Calculated properties

- Al2O3, (0001) slab, ca. 11 Å thick, outermost aluminum exchanged for indium: DFT-PBEsol mean nearest-neighbour distance 1.844 angstrom, distance between the outermost atomic planes 9.601 angstrom, distance from a substituent to the closest unsubstituted atom of the slab 1.954 angstrom
- GeSiO4 (Pc), (010) surface, 14.3 Å film: DFT-PBE mean nearest-neighbour distance 1.655 angstrom, film thickness (nucleus to nucleus) 13.76 angstrom, shortest interatomic distance d_min 1.625 angstrom
- TlGaSSe (P3m1, trigonal), isolated sheet, 2 layers thick: PBE+D3(BJ) mean nearest-neighbour distance 2.539 angstrom, distance between the outermost atomic planes 13.13 angstrom, average layer-to-layer distance 8.017 angstrom
- (010) Ge2Sb2Te5 surface (Cm, monoclinic), 9.0 Å thick film: DFT (r2SCAN) mean nearest-neighbour distance 2.783 angstrom, film thickness (nucleus to nucleus) 6.481 angstrom, shortest interatomic distance d_min 2.639 angstrom
- Hf3ZrS8 (P-3m1), sheet, 1 layer: PBE+D3(BJ) mean nearest-neighbour distance 2.543 angstrom, distance between the outermost atomic planes 2.909 angstrom, unit-cell edge length a 7.246 angstrom
- KO3Br (R3m), (11-20) surface, 12.1 Å film: DFT-PBE mean nearest-neighbour distance 1.906 angstrom, film thickness (nucleus to nucleus) 11.14 angstrom, shortest interatomic distance d_min 1.675 angstrom
- Lu2Si2O7 (C2/m), (110) surface, 5.3 Å film: DFT-PBEsol mean nearest-neighbour distance 1.734 angstrom, film thickness (nucleus to nucleus) 4.125 angstrom, shortest interatomic distance d_min 1.630 angstrom
- (010) Ti2TaMo3 surface (Cmmm, orthorhombic), 4.6 Å thick film: DFT-PBEsol mean nearest-neighbour distance 2.566 angstrom, film thickness (nucleus to nucleus) 2.268 angstrom, shortest interatomic distance d_min 2.488 angstrom
- CdGeN2 (P3m1), (11-20) surface, 8.2 Å film: DFT-PBEsol mean nearest-neighbour distance 1.919 angstrom, film thickness (nucleus to nucleus) 7.296 angstrom, shortest interatomic distance d_min 1.761 angstrom
- (11-20) In2PBi surface (R3m, rhombohedral), 4.4 Å thick film: DFT-PBEsol mean nearest-neighbour distance 2.592 angstrom, film thickness (nucleus to nucleus) 3.326 angstrom, shortest interatomic distance d_min 2.494 angstrom
- (010) TaWMo2Si8 surface (Cmm2, orthorhombic), 7.9 Å thick film: DFT-PBEsol mean nearest-neighbour distance 2.519 angstrom, film thickness (nucleus to nucleus) 6.439 angstrom, shortest interatomic distance d_min 2.482 angstrom
- (100) costibite CoSbS surface, 5.4 Å thick film: DFT-PBEsol mean nearest-neighbour distance 2.198 angstrom, film thickness (nucleus to nucleus) 3.505 angstrom, shortest interatomic distance d_min 2.061 angstrom
- CoAu (P4/mmm), (110) surface, 9.8 Å film: DFT-PBE mean nearest-neighbour distance 2.632 angstrom, film thickness (nucleus to nucleus) 8.031 angstrom, shortest interatomic distance d_min 2.545 angstrom
- (001) B27 TiSi surface, 5.0 Å thick film: DFT-PBEsol mean nearest-neighbour distance 2.456 angstrom, film thickness (nucleus to nucleus) 4.309 angstrom, shortest interatomic distance d_min 2.373 angstrom
- (11-20) ZrRuN2 surface (R-3m, rhombohedral), 10.0 Å thick film: DFT-PBE mean nearest-neighbour distance 2.132 angstrom, film thickness (nucleus to nucleus) 8.249 angstrom, shortest interatomic distance d_min 2.091 angstrom
- (11-20) TiBi2AlO6 surface (R-3, rhombohedral), 5.5 Å thick film: DFT-PBEsol mean nearest-neighbour distance 1.888 angstrom, film thickness (nucleus to nucleus) 4.813 angstrom, shortest interatomic distance d_min 1.715 angstrom
- (100) ZrLiSiAs surface (P4/nmm, tetragonal), 7.3 Å thick film: DFT-PBEsol mean nearest-neighbour distance 2.514 angstrom, film thickness (nucleus to nucleus) 6.230 angstrom, shortest interatomic distance d_min 2.460 angstrom
- (110) L10 NiZn surface (P4/mmm, tetragonal), 3.8 Å thick film: DFT-PBE mean nearest-neighbour distance 2.450 angstrom, film thickness (nucleus to nucleus) 2.270 angstrom, shortest interatomic distance d_min 2.414 angstrom
- FeAl (Pm-3m), (110) surface, 6.2 Å film: DFT-PBEsol mean nearest-neighbour distance 2.448 angstrom, film thickness (nucleus to nucleus) 4.278 angstrom, shortest interatomic distance d_min 2.429 angstrom
- (110) IrWO5 surface (Amm2, orthorhombic), 4.1 Å thick film: DFT-PBE mean nearest-neighbour distance 1.822 angstrom, film thickness (nucleus to nucleus) 4.840 angstrom, shortest interatomic distance d_min 1.696 angstrom
- GeSe2, (110) film, about 7 Å thick, with S for the outermost Se: DFT-PBEsol mean nearest-neighbour distance 2.384 angstrom, distance between the outermost atomic planes 6.110 angstrom, distance from a substituent to the closest unsubstituted atom of the slab 2.201 angstrom
- (100) BaRh2AsP surface (I4mm, tetragonal), 5.9 Å thick film: DFT-PBEsol mean nearest-neighbour distance 2.511 angstrom, film thickness (nucleus to nucleus) 4.441 angstrom, shortest interatomic distance d_min 2.229 angstrom
- WSeS (C2/m), sheet, 4 layers: r2SCAN+D3(BJ) mean nearest-neighbour distance 2.443 angstrom, distance between the outermost atomic planes 22.72 angstrom, average layer-to-layer distance 6.430 angstrom
- ordered GeTe0.5Se0.5 (Pmc2_1, orthorhombic), isolated sheet, 1L: rev-vdW-DF2 mean nearest-neighbour distance 2.625 angstrom, distance between the outermost atomic planes 2.819 angstrom, unit-cell edge length a 4.086 angstrom, cell length b 4.352 angstrom
- MgHg4Te5 (I-4m2), (100) surface, 6.9 Å film: DFT-PBEsol mean nearest-neighbour distance 2.771 angstrom, film thickness (nucleus to nucleus) 5.104 angstrom, shortest interatomic distance d_min 2.734 angstrom
- GeSb2Se2Te2 (R3m, rhombohedral), isolated sheet, 1L: rev-vdW-DF2 mean nearest-neighbour distance 2.880 angstrom, distance between the outermost atomic planes 10.52 angstrom, unit-cell edge length a 4.123 angstrom
- NiBi2 (C2/m), (001) surface, 10.9 Å film: DFT-PBE mean nearest-neighbour distance 2.660 angstrom, film thickness (nucleus to nucleus) 8.741 angstrom, shortest interatomic distance d_min 2.559 angstrom
- Ti3Pd5 (P4/mmm), (110) surface, 4.7 Å film: DFT-PBE mean nearest-neighbour distance 2.549 angstrom, film thickness (nucleus to nucleus) 2.335 angstrom, shortest interatomic distance d_min 2.527 angstrom
- MnCo (Pm-3m), (110) surface, 9.9 Å film: DFT-PBEsol mean nearest-neighbour distance 2.377 angstrom, film thickness (nucleus to nucleus) 8.016 angstrom, shortest interatomic distance d_min 2.310 angstrom
- CdZnO2 (P3m1), (11-20) surface, 6.9 Å film: DFT-PBE mean nearest-neighbour distance 1.994 angstrom, film thickness (nucleus to nucleus) 5.505 angstrom, shortest interatomic distance d_min 1.891 angstrom
- (11-20) InGaSbAs surface (R3m, rhombohedral), 4.4 Å thick film: DFT-PBE mean nearest-neighbour distance 2.560 angstrom, film thickness (nucleus to nucleus) 3.183 angstrom, shortest interatomic distance d_min 2.439 angstrom
- NbWS2Se2 (Cm, monoclinic), isolated sheet, 1L: PBE+D3(BJ) mean nearest-neighbour distance 2.464 angstrom, distance between the outermost atomic planes 3.282 angstrom, unit-cell edge length a 3.307 angstrom, cell length b 5.736 angstrom